Simulation summary

r2SCAN+rVV10 run on a free-standing (111) film of 5 cation layers cut from non-polar orthorhombic (Pbcn) Hf0.5Zr0.5O2, indexed on a 4.9 × 5.7 × 5.2 Å cell, Hf and Zr in alternate planes, with 2 H2O taken up on each face per 48 Å² cell (remark: not checked against measurements; sensitive to the arrangement of H) finished: mean bond length of O bound to 2 cations (at the face with the lower vacuum level) = 2.00 Å, mean Bader charge of O bound to 2 cations (at the face with the lower vacuum level) = -1.29 e, mean bond length of O bound to 3 cations (at the face with the lower vacuum level) = 2.12 Å, mean Bader charge of O bound to 3 cations (at the face with the lower vacuum level) = -1.35 e, mean bond length of OH bound to 1 cation (at the face with the lower vacuum level) = 2.02 Å, mean Bader charge of OH bound to 1 cation (at the face with the lower vacuum level) = -0.67 e
r2SCAN+rVV10 run on glassy Si4O5N2, reaction Si-O + HF → Si-F + H-O of one molecule with one Si-O bond, at one 1.59 Å bond picked as typical, with the attacked Si bonded to 4 O, and the leaving O to 2 Si at an angle of 128° to the bond (remark: barely checked against measurements; a learned potential made the glass; probably about 0.2 eV too low, to judge by coupled cluster on molecules; the attacked bond doesn't fully break; a higher saddle may lie on the way) finished: transition-state energy (relative to the free gas and the empty glass) = 1.10 eV, activation barrier (from the molecule's lowest state beside the bond) = 1.53 eV